First-principles data

MgBe2H6 [P21, No. 4] / r2SCAN / mass density: 1.04 g/cm³ / formation energy with respect to competing phases: 9 meV atom⁻¹ / crystal binding energy relative to isolated atoms: 2.73 eV atom⁻¹
LiY2O2N [R3m] / AFQMC on cohesion (against r2SCAN+rVV10) / cohesive energy correction ΔE_coh from AFQMC: -0.05 eV atom⁻¹
RhSiSb [Cmce, No. 64] / r2SCAN+rVV10 / formation enthalpy: -0.2 eV atom⁻¹
Al2RuVO6 [R32, No. 155] / r2SCAN+U / formation enthalpy: -2.6 eV atom⁻¹
BeB2C2 [Pmmn, No. 59] / r2SCAN / atomic volume: 8 A^3/atom
CrTiMoO6 [P-421m, No. 113] / r2SCAN+U / maximum local moment m_max: 2.41 Bohr magnetons / magnetization: 0.00 T / FM stabilisation energy against the most favourable competing order: -1 meV per magnetic atom
ZnTiN2 [R-3m, No. 166] / the relaxation of a second structure type (r2SCAN) / DFT bandgap difference (chalcopyrite minus original structure): 1.18 eV / ΔV/V_0 (original phase → chalcopyrite): 22.0 %
Sc6MnNi [R3m, No. 160] / r2SCAN / formation enthalpy: -0.1 eV atom⁻¹